[Meep, on r2SCAN+rVV10] Cd3Se4 (space group C222): extinction ratio of the wire-grid polariser at a wavelength of 193 nm = 28.3 dB, transmittance of the wire-grid polariser at a wavelength of 193 nm = 27 %
[Meep, on r2SCAN with the gap of HSE06] ScY₂Rb₃Se₃S₃ (space group C2/m): extinction ratio of the wire-grid polariser at a wavelength of 193 nm = 45.1 dB, transmittance of the wire-grid polariser at a wavelength of 193 nm = 27 %